Calculated properties

1. Au2Ag3Ca2 (space group C2/m): r²SCAN states at the Fermi level 0.32 per eV per atom